First-principles data

Formula	Space group	Case	Theory	Remark	Result
rhombohedral RbTlBr₃ (rubidium thallium bromide)	R3̄, #148	-	r2SCAN	-	lattice constant a 8.378 Å; c 19.02 Å
Sr3Pd2Ge4	C2/m	-	MACE-MPA-0 (machine-learned potential)	-	volume 25.2 Å³/atom
RuPt14Pd	P4/mmm	neutral Pt vacancy (site 1 of 5), 32-atom cell	r2SCAN+SOC	-	electronic density of states near the Fermi level (within about 0.4 eV) 1.304 states/eV per atom
NaH2I	P21/m	-	PET-MAD-S 1.6+D3(BJ) (machine-learned potential)	doubtful; without LO-TO splitting	highest Γ-point phonon frequency 4362 cm^-1
La2PdCuGe2	P-6m2	(11-20) surface, 4.3 Å film	optB88-vdW	doubtful: it includes the strain energy of another functional's geometry	surface formation energy 1.34 J m-2
CrFeNi6	P4/mmm	neutral Fe-on-Cr antisite, 32-atom cell, from the pure elements	r2SCAN	-	energy of formation -0.77 eV
tetragonal K₃PdH₅ (potassium palladium hydride)	P4/mbm, #127	Ba incorporated on the K sublattice (BaK) (10-fold site), 1 in every 12 substituted	PBEsol	-	substitutional energy -0.31 eV
tetragonal ZrHfCN	P4mm, #99	Sn incorporated on the Zr sublattice (SnZr) (next to 2 C and 4 N), 1 in every 12 substituted	HSE12s	-	electronic density of states near the Fermi level (within about 0.4 eV) 0.192 states/eV per atom
orthorhombic La-Ru-Ir compound La₄RuIr	Cmmm, #65	(100) slab, 9.4 Å thin film	HSE06	doubtful: it includes the strain energy of another functional's geometry	surface formation energy 0.69 J m-2
KYSiS4	P21	-	HSE06	-	avg. NN distance (S) 2.113 Å
triclinic Ge₃Si₁₃	P1, #1	C incorporated on the Ge sublattice (CGe) (site 1 of 2), 1 in every 6 substituted	HSE06	-	computed width of the largest electronic gap close to EF 1.019 eV; computed E_LUMO − E_HOMO 1.019 eV
orthorhombic MgBaTe₂O₇	Ama2, #40	-	GW (G0W0@r2SCAN)	-	computed width of the largest electronic gap close to EF 4.555 eV; computed E_LUMO − E_HOMO 4.555 eV
tetragonal Ca₂Pd₇GaP₃ (calcium palladium gallium phosphide)	I4̄m2, #119	neutral Pd-on-P antisite (PdP) (4-fold site), 26-atom host supercell	HSE06	-	electronic density of states near the Fermi level (within about 0.4 eV) 0.312 states/eV per atom
orthorhombic Ba₂CdS₃ (barium cadmium sulfide)	Pnma, #62	Ca incorporated on the Ba sublattice (CaBa) (10-fold site), 1 in every 16 substituted	DSH+SOC	-	computed width of the largest electronic gap close to EF 3.753 eV; computed E_LUMO − E_HOMO 3.753 eV
monoclinic VMoNbS₆ (vanadium molybdenum niobium sulfide)	Cm, #8	-	rVV10	-	electronic density of states near the Fermi level (within about 0.2 eV) 0.459 states/eV per atom; VRH shear modulus G 30.96 GPa; modulus of elasticity (Hill average) 78.00 GPa; polycrystalline Poisson's ratio ν (Hill average) 0.260
tetragonal Al₂GeS	I4̄2d, #122	-	PET-OMat-S (machine-learned potential)	-	volume 22.4 Å³/atom